DFT results

LAK + Boltzmann transport with a constant relaxation time gives Be2Ta3 in P4/mbm, No. 127 (at the r2SCAN equilibrium geometry) (remark: the same calculation in r2SCAN missed its lab check on Hall coefficients for a constant mean free path) a low-field Hall coefficient R0 for H ∥ a at T = 295 K of 0.256 ×10⁻¹⁰ m³/C, an ordinary part of the weak-field Hall coefficient at 295 K for H//c (RH < 0 if electron-like) of 1.91 ×10⁻¹⁰ m³/C and an ordinary RH at 295 K (low-field limit, directional average, negative if electron-like) of 0.806 ×10⁻¹⁰ m³/C.